Calculated properties

| Compound | Space group | System | Method | Density of states within about 0.2 eV of the Fermi level [states/eV per atom] |
|---|---|---|---|---|
| orthorhombic TaSi$_{2}$ | Cmcm | in the ZrSi$_{2}$ lattice | OFR2 | 0.435 |